DFT results

Task: estimate the DD-r²SCANH result for Ca2NH (P-3m1).
Answer: calculated bandgap 3.04 eV

Q: What does optB88-vdW give for AuO₄Sb (I-4)?
A: The electron effective mass m* is 0.52 mₑ.